| crystal | symmetry | system | functional | remark | result |
|---|---|---|---|---|---|
| beta′-MoO3 | P21/c | Ge substituting for Mo (site 2 of 2), 1 in 8 | r2SCAN | - | total spin moment per cell 2 μB; maximum site-projected spin moment 0.775 μB |
| K4Na2AsBi | P-6m2 | Te substituting for As, 1 in 4 | r2SCAN | doubtful | total spin moment per cell 0.251 μB; maximum site-projected spin moment 0.008 μB |
| cubic NiMg3O4 | Pm-3m | Fe replacing Ni, on 1 of 8 sublattice sites | r2SCAN | doubtful: the run may have ended in a false, metastable or unconverged electronic or spin state | total spin moment per cell 2.089 μB |
| orthorhombic VSr3N3 | Cmcm | neutral vacant Sr site (site 2 of 2), 28-atom host supercell | r2SCAN+rVV10 | - | total spin moment per cell 2 μB; maximum site-projected spin moment 0.497 μB |
| NaCl-type MgSe | - | Si replacing Se, on 1 of 27 sublattice sites | DD-r2SCANH | - | total spin moment per cell 2 μB; maximum site-projected spin moment 0.439 μB |
| CuInGeO4 | Cc | Ga substituting for Ge, 1 in 4 | MGGAC | - | total spin moment per cell 0.995 μB; maximum site-projected spin moment 0.341 μB |
| tetragonal CuAgCs2Br6 | I4/mmm | Ba replacing Cs, with 12.5% barium | r2SCAN0 | - | total spin moment per cell 0.998 μB; maximum site-projected spin moment 0.146 μB |
| rhombohedral Zn5Cd2S6Se | R3m | neutral vacant Zn site (site 2 of 5), 42-atom host supercell | PBEsol | doubtful | total spin moment per cell 0.182 μB; maximum site-projected spin moment 0.036 μB |
| Gd3BiO7 | Cmcm | neutral Gd vacancy (8-fold site), 44-atom cell | PBEsol | - | total spin moment per cell 74 μB; maximum site-projected spin moment 6.870 μB |
| rhombohedral KRb4H5 | R-3m | neutral vacant H site (site 2 of 3), 40-atom host supercell | r2SCAN | - | total spin moment per cell 1 μB; maximum site-projected spin moment 0.020 μB |
| cubic LuLiRb2Cl6 | Fm-3m | Se replacing Cl, with 8.33% selenium | mBJ | - | total spin moment per cell 1 μB; maximum site-projected spin moment 0.609 μB |
| y-Y2Si2O7 | - | Nb replacing Si (site 2 of 2), on 1 of 8 sublattice sites | LDA | - | total spin moment per cell 1 μB; maximum site-projected spin moment 0.631 μB |